DFT results

| crystal | case | functional | remark | result |
|---|---|---|---|---|
| indium gallium oxide (amorphous, 3 In per 1 Ga) | In atom (bonded to 6 O at 2.09 to 2.39 Å) (the lower in coupling of 2 such), defect-free, quenched sample 2 | HSE06 on r2SCAN geometries | such values missed their lab check, which had only other elements; a learned potential made the glass | ¹¹⁵In C_Q -235 MHz |
| amorphous InGaZnO4 generated with a cooling rate of 3 K/ps | In atom (neighbours O at 2.08, 2.15, 2.19, 2.24 and 2.30 Å; nearest metal Zn at 3.08 Å; 2.65 Å from the defect) at interstitial H (charge +1; as a hydroxyl; nearest metals Zn at 2.4 Å, In at 2.6 Å, In at 2.7 Å, Zn at 2.9 Å and Zn at 3.0 Å) | LAK on r2SCAN geometries | such values missed their lab check, which had only other elements; a learned potential made the glass | ¹¹⁵In C_Q 197 MHz; quadrupole asymmetry parameter η 0.83 |
| amorphous In2O3 | In atom (bonded to 5 O at 2.03 to 2.20 Å), defect-free, quenched sample 4 | LAK on r2SCAN geometries | such values missed their lab check, which had only other elements; a learned potential made the glass | ¹¹⁵In C_Q 152 MHz |
| In-Ga-Zn oxide (amorphous, 3:1:2 metal atomic ratio) | In atom (bonded to 5 O; 2.79 Å from the defect) at interstitial H (charge -1; as H on metal; nearest metals In at 1.7 Å, Zn at 2.4 Å, Zn at 2.4 Å, Zn at 2.5 Å and In at 2.8 Å) | LAK on r2SCAN geometries | such values missed their lab check, which had only other elements; a learned potential made the glass; usually not the lowest form at this charge | ¹¹⁵In C_Q 212 MHz |
| In-Ga-Zn oxide (amorphous, 4:1:1 metal atomic ratio) | In atom (bonded to 5 O; 3.96 Å from the defect) at interstitial H (charge -1; as H on metal; nearest metals In at 1.7 Å, In at 2.1 Å, In at 3.1 Å, Ga at 3.2 Å and Ga at 3.4 Å) | LAK on r2SCAN geometries | such values missed their lab check, which had only other elements; a learned potential made the glass; usually not the lowest form at this charge | ¹¹⁵In C_Q -223 MHz |
| In-Ga-Zn oxide (amorphous, 10:1:1 metal atomic ratio) | In atom (bonded to 5 O; 2.50 Å from the defect) at an O vacancy (charge 0; the missing O was bonded to 3 In; nearest metals In at 1.3 Å, In at 1.9 Å, In at 2.5 Å, In at 3.6 Å and In at 3.6 Å) | HSE06 on r2SCAN geometries | such values missed their lab check, which had only other elements; a learned potential made the glass; includes a lasting rearrangement of the glass | ¹¹⁵In C_Q -373 MHz |
| indium gallium oxide (amorphous, 1 In per 1 Ga) | In atom (bonded to 5 O at 2.04 to 2.32 Å), defect-free, quenched sample 2 | DFT-r2SCAN | such values missed their lab check, which had only other elements; a learned potential made the glass; the sign means little, as η is near 1 | ¹¹⁵In C_Q -261 MHz; quadrupole asymmetry parameter η 0.91 |
| indium zinc oxide (amorphous, 1 In per 1 Zn) | In atom (bonded to 6 O; 3.50 Å from the defect) at an O vacancy (charge +2; the missing O was bonded to 3 In and 1 Zn; nearest metals In at 2.1 Å, Zn at 2.5 Å, In at 2.6 Å, In at 2.6 Å and In at 3.5 Å) | HSE06 on r2SCAN geometries | such values missed their lab check, which had only other elements; a learned potential made the glass; includes a lasting rearrangement of the glass | ¹¹⁵In C_Q -222 MHz |